First-principles data

- InAsS3 in #12: HSE06+D3(BJ) minimum optical phonon frequency ω_min at the Γ point (imaginary modes negative) -131.2 cm-1
- HfMoSi2C4 in #156: PET-OMat-S (machine-learned potential) minimum optical phonon frequency ω_min at the Γ point (imaginary modes negative) 56.85 cm-1
- tetragonal HfO2, +5.4% [001]/[110] shear strain: DFT (LDA) minimum optical phonon frequency ω_min at the Γ point (imaginary modes negative) 104.8 cm-1
- cesium potassium ruthenium hydride (Cs2KRuH6) in #225: hybrid DFT (HSE06) (remark: doubtful: the run may have ended in a false, metastable or unconverged electronic or spin state) minimum optical phonon frequency ω_min at the Γ point (imaginary modes negative) -2437 cm-1
- ordered Mg0.25Cd0.25Zn0.5S in #111: DFT (PBEsol) minimum optical phonon frequency ω_min at the Γ point (imaginary modes negative) 67.84 cm-1
- VWSi2C4 in #156, at the lattice parameters of HfWSi2C4: hybrid DFT (HSE06) minimum optical phonon frequency ω_min at the Γ point (imaginary modes negative) 85.74 cm-1
- ZnSb2Se in R3m: r2SCAN+D3(BJ) minimum optical phonon frequency ω_min at the Γ point (imaginary modes negative) 36.34 cm-1
- rubidium palladium sulfide (Rb2PdS2) in #71: DFT (r2SCAN) minimum optical phonon frequency ω_min at the Γ point (imaginary modes negative) 58.40 cm-1, ε_∞ (isotropic average) 5.093, n_∞ (orientational average) 2.257
- KYS2 in R-3m: DFT (PBEsol) minimum optical phonon frequency ω_min at the Γ point (imaginary modes negative) 106.3 cm-1, ε_∞ (isotropic average) 5.011, n_∞ (orientational average) 2.238, birefringence Δn (n_e − n_o) -0.300
- intermetallic Ba2MgIn3 in #8: PET-MAD-S 1.6 (machine-learned potential) minimum optical phonon frequency ω_min at the Γ point (imaginary modes negative) 57.93 cm-1
- cadmium indium sulfide (CdIn2S4) in #87: DFT (PBEsol) minimum optical phonon frequency ω_min at the Γ point (imaginary modes negative) 61.94 cm-1
- niobium molybdenum nitride (NbMoN) in #129, +2% (001) biaxial strain: hybrid DFT (HSE06) minimum optical phonon frequency ω_min at the Γ point (imaginary modes negative) 136.9 cm-1